hydroxyl-terminated monoclinic HfO2 (-111) (terminal OH: 2.3 nm⁻², bridging OH: 2.3 nm⁻², H2O: 2.3 nm⁻²), surface Hf atom (bonded to 6 O, and to F of the adsorbate; 2.4 Å below the adsorbate-free surface's top heavy atom) beside reacted HF (split into F (on Hf) and H (on O)), coverage 0.76 per nm² by HSE06 ΔSCF on r2SCAN+rVV10 geometries (remark: its lab check passed, but had no case like this; its calibration, in a metal, may not carry over; other products may be lower; less sure for a transition metal in a compound) -> core-level Hf 4f7/2 binding energy (from the vacuum level of the adsorbate-free surface, calibrated to one measured line) 21.05 eV